When Mo2 Pd1 Pt3 (Pmm2) (-1% biaxial strain in the (001) plane) is calculated with PBEsol, the maximum distance from Pt to its first-shell neighbors is 2.815 Å and the strain along the (001) plane normal is 0.703 %.